DFT results

Task: estimate the r2SCAN result for a neutral Te-on-Cd antisite (site 4 of 4) in Cd4Zn4S7Te (Pm) (32-atom cell).
Answer: average outward breathing displacement of the defect's nearest neighbours 0.162 angstrom and largest displacement of a host atom 0.379 angstrom

Q: What does PBEsol give for Sc6ReO12(11-20) surface (R-3) (film thickness 9.2 Å)?
A: The surface energy per unit area is 1.21 J/m^2.

Q: What does PBEsol give for a neutral Zr monovacancy in Zr2CoNi9 (P4/mmm) (supercell of 48 atoms) (remark: doubtful)?
A: The net spin magnetic moment per cell is 17.43 Bohr magnetons.

Task: estimate the mBEEF result for neutral antisite Ta on the W sublattice (site 2 of 2) in TaW2SnS8 (P3m1) (supercell of 36 atoms).
Answer: N(E) within ~0.4 eV of EF 0.288 states/eV per atom

Task: estimate the TASK result for a substitutional Ti impurity at the In site (site 3 of 3) in In5Al2As7 (I-4m2) (1/10 substitution).
Answer: net spin magnetic moment per cell 1 Bohr magnetons and largest atomic spin magnetic moment 0.998 Bohr magnetons

Task: estimate the HSE03 result for YScSb(100) surface (P4/nmm) (film thickness 8.6 Å).
Answer: work function φ 3.51 eV

Task: estimate the PBEsol+SOC result for CeNi2Ge2(100) surface (I4/mmm) (film thickness 4.1 Å).
Answer: net spin moment 0.13 μ_B/atom

Task: estimate the r2SCAN result for a neutral S vacancy (site 2 of 3) in a sheet of Hf2PtS3Se3 (27-atom cell).
Answer: VBM depth below vacuum 5.96 eV

Task: estimate the HSE06+D3(BJ) result for As substituting for S (site 3 of 4) in NbS2 (P-6m2) (1 in 24) (remark: doubtful: the cells may differ in a second way, such as a distortion that only some of them made, so their differences needn't come from the stated change).
Answer: substitution energy E_sub 1.98 eV

Q: What does EV93 give for Co3Ni2Cu2 (R3m)?
A: The N(E) within ~0.4 eV of EF is 0.938 states/eV per atom, the spin polarization P close to the Fermi level is -66.57 % and the largest atomic spin magnetic moment is 1.725 Bohr magnetons.

Task: estimate the MS0 result for IrRh(110) surface (Pmmn) (film thickness 11.0 Å).
Answer: N(E) within ~0.2 eV of EF 1.187 states/eV per atom

Task: estimate the r2SCAN result for MgSc2Si2 (P4/mbm).
Answer: lattice constant a 6.889 angstrom and length of lattice vector c 3.927 angstrom